First-principles data

PET-MAD-S 1.6 (machine-learned potential) gives Hf3TiC3N [#38] a Voigt–Reuss–Hill shear modulus of 178.2 GPa, a Hill-averaged Young's modulus of 422.7 GPa, a polycrystalline Poisson's ratio ν (Hill average) of 0.186, an aggregate compressional wave velocity VP of 6.423 km/s, an isotropic aggregate VS of 3.989 km/s and an elastic Debye temperature θD of 576.0 K. r2SCAN gives KZn2F5 [#71] an average volume per atom of 11.9 Å³/atom. PET-MAD-S 1.6 (machine-learned potential) gives NbTa5Mo6 [#71] an average volume per atom of 16.8 Å³/atom. PBEsol gives ErTi2Ga4 [#139] ((001)-plane biaxial strain: +1.5%, cell clamped out of plane) (remark: doubtful) a density of electronic states g(E) within roughly 0.2 eV on either side of the Fermi level of 1.662 states/eV per atom and a spin polarization ratio near the Fermi energy of -50.37 %. r2SCAN predicts that PbMn2F6 [#162] (with the lattice vectors of PbCo2F6) (remark: doubtful) has a mh* (harmonic average over directions) of 3.116 mₑ. MACE-MPA-0 (machine-learned potential) gives LaMnNP [#129] ((001)-plane biaxial strain: +1.5%) a strain energy of 4.565 meV per atom and an average in-plane stress (tensile positive) of 3.230 GPa. optB86b-vdW gives HgIrF6 [R-3] (remark: doubtful: it includes the strain energy of another functional's geometry) a formation energy of -1.50 eV atom⁻¹. HSE06+D3 gives C7H5N [#7] a calculated direct band gap of 4.651 eV.